Calculated properties

Task: estimate the r2SCAN result for Pca2₁ ZrO₂ with Y on 6.25% and V on 6.25% of the cation sites (stress-free, one quasi-random Zr28Y2V2O64 cell, single domain, axis 1 the long one and 3 along the polarization as counted from fluorite) (remark: not checked against measurements; the polar phase is strongly distorted; uncertain, as one strain is very soft).
Answer: d31 3.9 pm/V, d32 -17.2 pm/V, d15 -18.4 pm/V and d24 19.3 pm/V

Q: What does r2SCAN give for polar orthorhombic (Pca21) Hf0.25Zr0.75O2 with Al on 6.25% of the cation sites and compensating vacancies on 1.56% of the O sites (stress-free, one quasi-random Zr23Hf7Al2O63 cell, single domain, axis 1 the long one and 3 along the polarization as counted from fluorite) (remark: not checked against measurements)?
A: The d31 is -3.9 pm/V, the d32 is -3.0 pm/V, the d15 is -4.1 pm/V and the d24 is 14.7 pm/V.

Q: What does HSE06 give for polar orthorhombic Hf₀.₅Zr₀.₅O₂ (space group 29) with cation-site Ho at 18.8% and compensating O vacancies on 4.69% of the O sublattice (stress-free, one quasi-random Hf13Zr13Ho6O61 cell, single domain, axis 1 the long one and 3 along the polarization as counted from fluorite) (remark: not checked against measurements; the polar phase is strongly distorted; a more distorted form of the stress-free polar phase is lower)?
A: The d31 is 1.1 pm/V, the d32 is -1.3 pm/V, the d15 is 0.6 pm/V and the d24 is 9.2 pm/V.